DFT results

Compound & Symmetry & System & Theory & Average outward breathing displacement of the defect's nearest neighbours [Å] & Largest displacement magnitude among host-lattice atoms [Å] \\
\hline
Ti₂ZrS₆ & P3̄m1, No. 164 & neutral antisite zirconium on the titanium sublattice, 36-atom supercell & r2SCAN+D3(BJ) & 0.092 & 0.093 \\
Pd₂Si & Pnma, No. 62 & neutral vacancy on the silicon sublattice, 24-atom supercell & DFT (r2SCAN) & 0.011 & 0.227 \\
ScNbC₂ & R3̄m, No. 166 & neutral vacancy on the niobium sublattice, 28-atom supercell & DFT (PBEsol) & 0.107 & 0.117 \\
TaMoTe4 & P-6m2 & neutral Ta vacancy, 24-atom cell & rev-vdW-DF2 & 0.020 & 0.124 \\
TiSnSe₄ & P3̄m1, No. 164 & neutral vacancy on the selenium sublattice (next to 3 Ti), 24-atom supercell & PBE+D3(BJ) & 0.280 & 0.294 \\
Ge₅Si₂C & P3m1, No. 156 & neutral antisite carbon on the silicon sublattice (site 1 of 2), 32-atom supercell & DFT (PBEsol) & -0.280 & 0.302 \\
GeBi₂Sb₂Te₇ & P3m1, No. 156 & neutral antisite antimony on the germanium sublattice, 48-atom supercell & rVV10 & 0.066 & 0.110 \\
NbWS3Se & P3m1 & neutral Se vacancy, 24-atom cell & PBE+D3(BJ) & 0.118 & 0.269 \\
PbSb2O6-type SrSb2O6 & P-31m & neutral Sb vacancy, 27-atom cell & DFT (PBE) & 0.191 & 0.260 \\
seifertite (SiO2) & Pbcn & neutral O vacancy, 24-atom cell & DFT (PBE) & -0.042 & 0.084 \\
FePI & Pmn21 & neutral P vacancy, 24-atom cell & DFT (PBEsol) & 0.263 & 0.286 \\
ordered MoSe₁.₂₅S₀.₇₅ & Cm, No. 8 & neutral vacancy on the selenium sublattice (site 5 of 5), 24-atom supercell & r2SCAN+D3(BJ) & -0.045 & 0.065 \\